At the r2SCAN level, an interfacial Ge dangling bond (Si₂Ge back-bonds) at SiO₂ on unstrained Si₀.₇₅Ge₀.₂₅(001) (0.9 Å into the Si0.75Ge0.25 from interface 1, total charge 0, reaction: Ge-H → bare Ge + H in a nearby bond) (remark: one path at one site in one model; the products have a lower arrangement; only H's modes are counted, with one too many at the saddle; the same calculation in HSE06 missed its lab check) shows a zero-point energy contribution to the forward reaction barrier for hydrogen (¹H) of -0.018 eV, a forward-barrier shift from zero-point motion with deuterium of -0.013 eV, a ΔZPE of the reverse barrier with hydrogen of -0.028 eV, a ZPE correction to the reverse activation energy (D) of -0.020 eV, a reaction ZPE change, products minus reactants, with ¹H of 0.010 eV and a ΔE_ZPE (reaction, D) of 0.007 eV. At the r2SCAN level, an O vacancy near the interface of SiO2 on Si(001) (model 3) (5.7 Å into the amorphous SiO2 from interface 1, total charge 0, reaction: Si-Si + a free H atom → Si• + H-Si, or a bridge of H) (remark: one path at one site in one model; the start is hardly a minimum; only H's modes are counted; not checked against measurements) shows a zero-point energy contribution to the forward reaction barrier for hydrogen (¹H) of 0.001 eV, a forward-barrier shift from zero-point motion with deuterium of 0.000 eV, a ΔZPE of the reverse barrier with hydrogen of -0.203 eV, a ZPE correction to the reverse activation energy (D) of -0.143 eV, a reaction ZPE change, products minus reactants, with ¹H of 0.203 eV and a ΔE_ZPE (reaction, D) of 0.144 eV.